Computed values

We ran rMS-RPBEl on tetragonal Zn$_3$IrAu$_2$ in P4/mmm and found that its density of states within about 0.2 eV of the Fermi level is 0.250 states/eV per atom. We ran vdW-DF on tetragonal RhPt in I4$_1$/amd and found that its density of states within about 0.2 eV of the Fermi level is 1.974 states/eV per atom and its mean Fermi velocity is 3.237 10⁵ m/s.